Computed values

When Pt2Mo-type Ni2V(001) surface (11.3 Å film) is calculated with PBEsol, the vacuum work function is 5.00 eV.